Computed values

## monoclinic Ga$_{3}$MnTi$_{6}$ in P2$_{1}$/m
r2SCAN results
average partial charge on titanium by Bader partitioning: 0.91 e
average partial charge on manganese by Bader partitioning: -1.56 e
average partial charge on gallium by Bader partitioning: -1.30 e